Relaxed structures from a DFT study of the etch step (*N)3Si(NH2) + HF(g) → (*N)3SiF + NH3(g) (HF replacing NH2, with a neighbouring group of the surface as the proton's relay) on amorphous Si3N4 with 4.3 NH2 and 4.3 NH per nm²

They can include metastable forms, forms that only their symmetry keeps from distorting, and reference structures, such as a clean host or a free molecule. Many lattices were held, and may come from another functional. Learned potentials proposed many of the starting structures, and made any amorphous part.

A slab (1 F, 29 H, 46 N and 31 Si atoms), relaxed in r2SCAN+rVV10 with the first 39 atoms held:
107
Lattice="10.7284 0 0 0.5929 10.8538 0 0 0 25" pbc="T T F"
H 2.188 4.547 6
H 5.754 2.33 6.18
H 10.494 4.261 6.169
H 3.997 7.335 6.398
H 6.981 8.052 6.418
H 3.483 2.948 6.589
H 6.258 10.457 6.727
H 5.228 4.859 6.786
Si 1.007 4.577 6.898
H 1.956 8.568 7.009
H 10.335 1.802 7.179
N 3.734 6.919 7.282
Si 5.192 1.868 7.478
N 3.711 2.662 7.536
N 8.811 6.255 7.483
H 2.967 10.382 7.474
N 5.474 0.144 7.553
H 8.732 0.884 7.606
H 11.187 8.916 7.608
N 0.959 6.191 7.706
Si 7.428 7.49 7.714
N 8.138 0.096 7.828
Si 4.791 5.75 7.882
Si 2.231 7.385 7.867
N 10.335 8.554 8.019
N 1.193 3.546 8.275
Si 10.277 6.88 8.401
N 3.258 10.443 8.433
Si 10.619 2.415 8.501
N 6.178 6.616 8.522
Si 6.697 0.455 8.707
N 6.376 2.136 8.839
Si 2.889 3.427 8.774
Si 9.291 9.658 8.783
Si 8.696 4.95 8.914
N 7.897 8.588 8.904
N 9.094 3.269 8.985
N 3.942 4.813 9.137
N 2.371 7.853 9.543
Si 2.264 0.797 9.61
N 0.544 1.136 9.551
Si 3.48 9.261 9.634
Si 7.493 3.037 9.834
N 9.806 5.952 9.788
N 7.27 4.743 9.883
N 3.076 2.262 9.997
N 4.978 8.647 10.02
Si 6.639 8.919 10.036
Si 6.424 6.206 10.219
N 7.1 10.535 10.338
N 9.644 10.541 10.308
Si 3.919 5.095 10.822
N 3.413 10.564 10.808
Si 10.538 0.255 10.883
Si 1.959 7.066 11.113
N 7.022 7.601 11.094
N 5.006 6.284 11.234
N 2.296 5.337 11.296
N 7.797 2.486 11.47
Si 9.998 5.758 11.461
Si 8.421 10.348 11.501
Si 3.661 2.455 11.614
N 4.651 3.791 11.588
Si 4.72 7.938 11.628
N 0.961 9.668 11.594
N 11.096 7.054 11.755
N 10.487 4.121 11.878
N 4.735 1.264 12.23
Si 9.447 2.733 12.233
N 3.039 7.988 12.151
N 10.52 1.349 12.25
Si 4.374 10.701 12.254
Si 1.431 4.262 12.41
Si 10.616 8.578 12.415
N 8.94 8.882 12.352
H 5.098 4.032 12.469
N 8.685 6.037 12.495
Si 6.435 1.791 12.556
N 2.238 2.721 12.582
Si 7.889 7.527 12.56
N 5.278 9.281 12.61
Si 2.132 9.356 12.83
N 7.392 0.412 12.889
Si 1.311 1.402 13.23
H 8.532 5.471 13.341
N 2.939 10.818 13.315
H 5.449 9.063 13.586
H 7.826 10.674 13.694
N 6.184 2.833 13.874
N 0.841 8.821 13.867
N 9.08 2.853 13.999
N 1.327 4.869 14.026
N 7.02 7.515 14.045
H 6.734 3.634 14.205
H 0.62 5.576 14.189
H 8.446 2.093 14.255
H 5.325 2.72 14.391
H 8.624 3.774 14.385
H 9.981 2.636 14.493
H 2.192 5.172 14.459
H 7.128 6.621 14.535
H 0.939 8.138 14.606
H 7.21 8.267 14.694
N 0.827 1.836 14.837
F 7.844 4.867 14.793
H 1.358 2.6 15.239
H 0.753 1.066 15.491

A slab (1 F, 29 H, 46 N and 31 Si atoms), relaxed in r2SCAN+rVV10 with the first 39 atoms held:
107
Lattice="10.7284 0 0 0.5929 10.8538 0 0 0 25" pbc="T T F"
H 2.188 4.547 6
H 5.754 2.33 6.18
H 10.494 4.261 6.169
H 3.997 7.335 6.398
H 6.981 8.052 6.418
H 3.483 2.948 6.589
H 6.258 10.457 6.727
H 5.228 4.859 6.786
Si 1.007 4.577 6.898
H 1.956 8.568 7.009
H 10.335 1.802 7.179
N 3.734 6.919 7.282
Si 5.192 1.868 7.478
N 3.711 2.662 7.536
N 8.811 6.255 7.483
H 2.967 10.382 7.474
N 5.474 0.144 7.553
H 8.732 0.884 7.606
H 11.187 8.916 7.608
N 0.959 6.191 7.706
Si 7.428 7.49 7.714
N 8.138 0.096 7.828
Si 4.791 5.75 7.882
Si 2.231 7.385 7.867
N 10.335 8.554 8.019
N 1.193 3.546 8.275
Si 10.277 6.88 8.401
N 3.258 10.443 8.433
Si 10.619 2.415 8.501
N 6.178 6.616 8.522
Si 6.697 0.455 8.707
N 6.376 2.136 8.839
Si 2.889 3.427 8.774
Si 9.291 9.658 8.783
Si 8.696 4.95 8.914
N 7.897 8.588 8.904
N 9.094 3.269 8.985
N 3.942 4.813 9.137
N 2.371 7.853 9.543
Si 2.264 0.797 9.612
N 0.542 1.137 9.557
Si 3.482 9.26 9.633
Si 7.492 3.038 9.833
N 9.808 5.951 9.79
N 7.268 4.742 9.88
N 3.075 2.263 9.999
N 4.978 8.641 10.016
Si 6.638 8.916 10.036
Si 6.424 6.205 10.219
N 7.097 10.534 10.338
N 9.64 10.538 10.308
Si 3.913 5.098 10.822
N 3.416 10.562 10.807
Si 10.531 0.253 10.882
Si 1.955 7.071 11.103
N 7.026 7.598 11.093
N 5.006 6.283 11.235
N 2.285 5.344 11.269
N 7.795 2.489 11.469
Si 10.01 5.752 11.465
Si 8.416 10.35 11.502
Si 3.651 2.453 11.622
N 4.631 3.796 11.604
Si 4.713 7.936 11.627
N 0.962 9.667 11.592
N 11.098 7.057 11.759
N 10.505 4.114 11.878
N 3.034 7.988 12.147
N 4.733 1.266 12.232
Si 9.445 2.745 12.227
N 10.496 1.341 12.258
Si 4.377 10.699 12.253
Si 1.464 4.276 12.41
Si 10.614 8.581 12.414
N 8.939 8.884 12.355
H 5.053 4.05 12.493
N 8.685 6.029 12.487
Si 6.432 1.797 12.558
N 2.217 2.703 12.581
Si 7.895 7.523 12.556
N 5.277 9.277 12.604
Si 2.134 9.356 12.829
N 7.389 0.417 12.89
Si 1.291 1.387 13.206
N 2.941 10.818 13.309
H 8.578 5.492 13.355
H 5.498 9.056 13.569
H 7.806 10.674 13.689
N 6.179 2.828 13.884
N 0.837 8.834 13.866
N 9.066 2.9 13.989
N 1.607 5.024 13.95
H 1.439 6.021 13.979
N 7.04 7.536 14.051
H 6.716 3.637 14.207
H 8.467 2.122 14.271
H 5.297 2.746 14.367
H 8.568 3.829 14.379
H 9.969 2.758 14.485
H 7.09 6.632 14.528
H 0.908 8.198 14.648
H 7.312 8.257 14.708
N 0.807 1.823 14.825
H 1.183 4.576 14.752
F 7.851 4.869 14.823
H 0.363 1.051 15.315
H 1.602 2.112 15.386
